DFT results

formula & case & method & remark & indium-115 quadrupolar coupling C_Q [MHz] \\
\hline
amorphous InGaZnO4 of low density (4.75 g/cm³) & In atom (bonded to 4 O; 3.45 Å from the defect) at interstitial H (charge +1; as a hydroxyl; nearest metals Zn at 2.4 Å, Zn at 2.4 Å, Ga at 2.7 Å, In at 2.9 Å and Zn at 3.4 Å) & HSE06 on r2SCAN geometries & such values missed their lab check, which had only other elements; a learned potential made the glass & 165 \\